Task: estimate the PET-OMat-S (machine-learned potential) result for cadmium mercury manganese sulfide (CdHgMn2S4) (#156) (remark: not the ground state).
Answer: ΔH$_f$ -0.46 eV atom⁻¹

Task: estimate the LDA result for Li7TaO6 (R3) (-1% uniaxial strain along [0001]).
Answer: mean atomic volume 8.8 Å^3/atom

Q: What does PBE give for Mg3CdZn2Te6 (Pm)?
A: The conduction-band effective mass is 0.11 m0.

Q: What does HSEsol give for Cd$_4$Hg$_2$SeS$_5$ (P3m1, no. 156) (ε$_{biax}$ = +4.5% in the (11$\bar{2}$0) plane, all other strains zero)?
A: The calculated smallest direct gap is 0.737 eV.

Task: estimate the revPBE result for Ta$_3$W$_4$Ag (Pm, no. 6) (+1% uniaxial deformation along [010]).
Answer: calculated VBM–CBM gap 0.00 eV

Q: What does PBE give for LiOsO$_3$ (R$\bar{3}$c, no. 167)?
A: The ΔH$_f$ is -1.33 eV atom⁻¹.

Task: estimate the PBE result for a free-standing 2D crystal of ordered W$_{0.5}$Mo$_{0.5}$Se$_2$.
Answer: calculated VBM–CBM gap 1.46 eV

Q: What does LDA give for AlB$_3$N$_2$P$_2$ (P3m1, no. 156) (P = 1 GPa)?
A: The electronic DOS in a window of about ±0.2 eV centered on the Fermi energy is 0.156 states/eV per atom.